First-principles data

DFT (PBEsol) gives CdSc2CSn in P4/mmm a second-order elastic constant C33 of 176.7 GPa, a second-order elastic constant C44 of 57.17 GPa, a VRH Poisson's ratio of 0.234, a vL (polycrystal) of 5.540 km s⁻¹, a speed of sound (shear waves, polycrystal) of 3.264 km s⁻¹ and a Debye temperature from elastic wave velocities of 409.3 K. DFT (r2SCAN) gives Ba2BiBr in R-3m a second-order elastic constant C33 of 23.00 GPa, a second-order elastic constant C44 of 15.15 GPa, a VRH Poisson's ratio of 0.254, a vL (polycrystal) of 2.644 km s⁻¹, a speed of sound (shear waves, polycrystal) of 1.519 km s⁻¹ and a Debye temperature from elastic wave velocities of 142.8 K. DFT (r2SCAN) gives LiSc4Ru2 in R-3m a second-order elastic constant C33 of 119.9 GPa, a second-order elastic constant C44 of 33.66 GPa, a VRH Poisson's ratio of 0.392, a vL (polycrystal) of 4.949 km s⁻¹, a speed of sound (shear waves, polycrystal) of 2.087 km s⁻¹ and a Debye temperature from elastic wave velocities of 263.8 K. DFT (PBEsol) predicts that Gd2Au2In in P4/mbm has a second-order elastic constant C33 of 106.9 GPa, a second-order elastic constant C44 of 45.57 GPa, a maximum local spin moment of 7.020 μB, a VRH Poisson's ratio of 0.328, a vL (polycrystal) of 3.335 km s⁻¹ and a speed of sound (shear waves, polycrystal) of 1.688 km s⁻¹.